First-principles data

Compound, Case, Method, Remark, Result
non-crystalline Al₂O₃ carrying 7.2 OH per nm² of surface, "C atom (bonded to 3 H and C) of intact adsorbed Si(nPr)Cl3, 0.90 nm⁻² coverage", r²SCAN ΔSCF on r²SCAN+rVV10 geometries, "not checked against measurements; one small patch, and a learned potential made the glass; the surface is metastable, as it has a lower form; at best metastable, as a reacted form is lower; a bond of the surface opens", core-level C 1s binding-energy shift (relative to C bonded to 3 H and C in gaseous Si(nPr)Cl3) -1.01 eV; initial-state part of the C 1s shift (relative to C bonded to 3 H and C in gaseous Si(nPr)Cl3) -0.30 eV; final-state (screening) part of the C 1s shift (relative to C bonded to 3 H and C in gaseous Si(nPr)Cl3) -0.71 eV
pristine W(110), "C atom (in C8H8O2Ru; bonded to 2 H and 2 C; one of 2 alike) of reacted tricarbonyl(1,3-cyclohexadiene)ruthenium (split into C8H8O2Ru (on W) and CO (on W)), 0.88 nm⁻² coverage", r²SCAN ΔSCF on r²SCAN+rVV10 geometries, "not checked against measurements; other products may be lower; a charge-transfer final state, so the main line may lie higher", "core-level C 1s binding-energy shift (relative to C bonded to 2 H and 2 C in gaseous Ru(chd)(CO)3, after adding the adsorbate-free surface's work function) -1.18 eV; final-state (screening) part of the C 1s shift (relative to C bonded to 2 H and 2 C in gaseous Ru(chd)(CO)3, after adding the adsorbate-free surface's work function) -1.60 eV"
pristine Ir(111), "C atom (bonded to 3 F and C; C-F 1.34 to 1.35 Å, C-C 1.52 Å) of intact adsorbed hexafluoroacetylacetone (enol), 0.98 nm⁻² coverage", RPBE ΔSCF on r²SCAN+rVV10 geometries, not checked against measurements, "core-level C 1s binding-energy shift (relative to C bonded to 3 F and C in gaseous Hhfac, 1.34, 1.34, 1.34 and 1.52 Å from its heavy neighbours, after adding the adsorbate-free surface's work function) -2.12 eV"
amorphous SiO2 with 4.1 Si-CH3 per nm², "C atom (in C7H6O; bonded to H, O and C, and to C of the surface) of reacted benzaldehyde (turned into C8H9O (with CH3 from the slab, on Si)), coverage 0.69 per nm²", r²SCAN ΔSCF on r²SCAN+rVV10 geometries, "not checked against measurements; one small patch, and a learned potential made the glass; other products may be lower", "core-level C 1s binding-energy shift (relative to C bonded to H, O and C in gaseous benzaldehyde) -1.87 eV; initial-state part of the C 1s shift (relative to C bonded to H, O and C in gaseous benzaldehyde) -0.84 eV; final-state (screening) part of the C 1s shift (relative to C bonded to H, O and C in gaseous benzaldehyde) -1.03 eV"
Mo(110)-(2×1) with 0.5 ML of O in threefold hollow sites, "C atom (in C8H10O2Ru; bonded to O and Ru) of reacted tricarbonyl(2,3-dimethylbutadiene)ruthenium (split into C8H10O2Ru (on Mo and O) and CO (on Mo)), 0.89 nm⁻² coverage", RPBE ΔSCF on r²SCAN+rVV10 geometries, not checked against measurements; other products may be lower, C 1s core-level shift (work function of the adsorbate-free surface added) with respect to C bound to O and Ru in gaseous Ru(dmbd)(CO)₃ -1.55 eV
pristine Ru(0001), "C atom (in C8H10O2Ru; bonded to 3 H and C; one of 2 alike) of the adsorbed product of the step Ru(dmbd)(CO)3 → Ru(dmbd)(CO)2* + CO* (dmbd = 2,3-dimethylbutadiene), 0.99 nm⁻² coverage", RPBE ΔSCF on r²SCAN+rVV10 geometries, "not checked against measurements; the product may have lower forms; a charge-transfer final state, so the main line may lie higher", "core-level C 1s binding-energy shift (relative to C bonded to 3 H and C in gaseous Ru(dmbd)(CO)3, after adding the adsorbate-free surface's work function) -1.38 eV"
pristine monoclinic HfO₂(-111), "C atom (in C6H18HfN3; bonded to 3 H and N; one of 6 alike) of the adsorbed product of the step Hf(NMe2)4 → Hf(NMe2)3* + NMe2*, 0.76 nm⁻² coverage", PBEsol ΔSCF on r²SCAN+rVV10 geometries, not checked against measurements; the product may have lower forms, C 1s binding energy shift relative to C bonded to 3 H and one N in gas-phase TDMAH 0.01 eV
clean RuAl(110) surface, "C atom (in C11H22HfN3; bonded to H and 2 C, and to Al and Ru of the surface) of reacted HfCp(NMe2)3 (split into C11H22HfN3 (on Al and Ru) and H (on Ru)), 1.00 nm⁻² coverage", r²SCAN ΔSCF on r²SCAN+rVV10 geometries, not checked against measurements; other products may be lower, "core-level C 1s binding-energy shift (relative to C bonded to H, 2 C and Hf in gaseous HfCp(NMe2)3, after adding the adsorbate-free surface's work function) -0.76 eV; initial-state part of the C 1s shift (relative to C bonded to H, 2 C and Hf in gaseous HfCp(NMe2)3, after adding the adsorbate-free surface's work function) 1.88 eV; final-state (screening) part of the C 1s shift (relative to C bonded to H, 2 C and Hf in gaseous HfCp(NMe2)3, after adding the adsorbate-free surface's work function) -2.64 eV"
(0001) face of beta-Si₃N₄ bearing 6.0 NH₂ and 6.0 NH species per square nanometre, "C atom (in C2H11AlHfN3; bonded to 3 H and Al; C-Al 2.00 Å) of the adsorbed product of the step Hf-N-H* + AlMe3 → Hf-N-AlMe2* + CH4 (earlier: HfCl4 binds at N-H and loses Cl as HCl, then NH3 replaces the grafted group's Cl with NH2, releasing HCl (three times)), 0.67 nm⁻² coverage", r²SCAN ΔSCF on r²SCAN+rVV10 geometries, not checked against measurements; the product may have lower forms, C 1s binding energy shift relative to C bonded to 3 H and Al in gas-phase trimethylaluminum -2.39 eV; initial-state contribution to the C 1s core-level shift relative to C bonded to 3 H and Al in gas-phase AlMe3 -1.28 eV; final-state (screening) part of the C 1s shift (relative to C bonded to 3 H and Al in gaseous AlMe3) -1.11 eV
"silicon (100) surface (2×1) whose dimers each carry one hydrogen atom and one OH group, with all the groups on the same side of the row", "C atom (in C5H2F6O2; bonded to O and 2 C, and to Si of the surface) of reacted hexafluoroacetylacetone (enol) (inserted into a surface Si-Si bond), 0.85 nm⁻² coverage", PBEsol ΔSCF on r²SCAN+rVV10 geometries, not checked against measurements; other products may be lower, "BE(C 1s) minus that of C bonded to O and 2 C in H(hfac) gas with non-H neighbors at 1.31, 1.36 and 1.52 Å -2.99 eV"
pristine Rh(111), "C atom (bonded to 3 H and Al, and to Rh of the surface) of intact adsorbed AlMeCl2, 1.01 nm⁻² coverage", r²SCAN ΔSCF on r²SCAN+rVV10 geometries, not checked against measurements, "core-level C 1s binding-energy shift (relative to C bonded to 3 H and Al in gaseous AlMeCl2, after adding the adsorbate-free surface's work function) -1.67 eV; initial-state part of the C 1s shift (relative to C bonded to 3 H and Al in gaseous AlMeCl2, after adding the adsorbate-free surface's work function) 1.38 eV; final-state (screening) part of the C 1s shift (relative to C bonded to 3 H and Al in gaseous AlMeCl2, after adding the adsorbate-free surface's work function) -3.05 eV"
non-crystalline InGaZnO₄ carrying 6.9 OH per nm² of surface, "C atom (in C2H5; bonded to 3 H and C) of reacted AlEt3 (split into C4H10Al (on O) and C2H5 (on Ga)), 0.86 nm⁻² coverage", HSE06 ΔSCF on r²SCAN+rVV10 geometries, "not checked against measurements; one small patch, and a learned potential made the glass; the surface is metastable, as it has a lower form; other products may be lower", C 1s core-level shift with respect to C bound to 3 H and one C in gas-phase triethylaluminum -0.62 eV